* Al2Ga3As2Sb3 in I-4m2, tetragonal: MACE-MPA-0 (machine-learned potential) C44 38.34 GPa, ν_VRH 0.282, theoretical Vickers hardness (H_v, empirical model) 4.170 GPa, aggregate compressional wave velocity V_P 4.370 km/s, isotropic aggregate V_S 2.410 km/s, θ_D from the mean sound velocity 265.9 K
* La6As2P3Te in C2/m: r2SCAN meta-GGA θ_D from the mean sound velocity 295.3 K
* MoVTa in Imma, orthorhombic: r2SCAN meta-GGA largest Mo–ligand distance in the first coordination shell 2.567 Å
* CdSnSb2 in Amm2: DFT (PBEsol) ΔE_f 0.05 eV per atom
* TaScN2O in P4mm, tetragonal, at 10 GPa: DFT (PBEsol) theoretical E_g^dir 1.032 eV
* C34H44 in P-1, triclinic: HISS theoretical E_g^dir 2.338 eV
* Na3VTe4 in P-43m: HSE06 hybrid DFT ΔE_f -0.66 eV per atom
* 2H-AlCuO2, uniaxial strain ε = +0.8% along [11-20]: mTASK (remark: doubtful: differences from other cells or methods may come from unequal k-meshes, smearings or other settings) electron band mass 0.73 mₑ